Simulation summary

r2SCAN+D3(BJ) predicts that SnZr2S3Se3 (P3m1) has a mean electron mass of 0.48 electron masses.
PBEsol+DMFT predicts that rhombohedral TiBr2 (R3m) has a largest lasting moment of a d shell in the paramagnet of 0.030 μB and a largest instantaneous moment of a d shell of 1.603 μB.
r²SCAN predicts that cubic perovskite CsMgCl3 (Pm-3m) has a volume of 26 Å³ per atom.
SevenNet-l3i5 (machine-learned potential) gives tetragonal RbMgTlF4 (I4mm) a lowest optical phonon at the zone centre (negative if imaginary) of 50.43 cm⁻¹.
r2SCAN+SOC predicts that Al2In2NP3 (Cm) has an energy of formation of -0.4 eV per atom.
GGA-PBEsol gives BaHfAs2O8 (C2/m) a volume of 16 Å³ per atom.
HISS gives orthorhombic Pb2CdSSe2 (Imm2) a volume of 26 Å³ per atom.
GGA-PBEsol gives tulameenite (FePt2Cu) a lowest optical phonon at the zone centre (negative if imaginary) of 83.35 cm⁻¹.